formula, symmetry, method, theoretical band gap [eV]
cubic Ba2YbSbO6, "Fm-3m, cubic", r²SCAN, 0.3
orthorhombic LaYSc2O6, "Pmc21, orthorhombic", HSE, 6.0
Na2ZrS3, C2/m, DD-r2SCANH with spin-orbit coupling, 3.2
trigonal TlTe2, "P-3m1, trigonal", r2SCAN+rVV10, 0.0
monoclinic Cs4BSe2I3, "P2/m, monoclinic", HSE, 4.1
hexagonal Ca2Zn2P2Te, "P63/mmc, hexagonal", HSE, 1.4
YAs2P3, P21/m, HSE, 0.5
monoclinic PtMoO4, "C2/c, monoclinic", r²SCAN, 1.2
monoclinic V2O2(OH)3, "Cm, monoclinic", r2SCAN+rVV10, 0.7
tetragonal Be3(SO4)2Cl2, "I-42d, tetragonal", HSE, 7.5
hexagonal NaNbSe2, "P63/mmc, hexagonal", HSE, 1.0
orthorhombic LiCuMnS2, "Fdd2, orthorhombic", HSE, 3.0